DFT results

Task: estimate the HSE result for ScRhZn3Cd [R3m, no. 160].
Answer: enthalpy of formation -0.41 eV atom⁻¹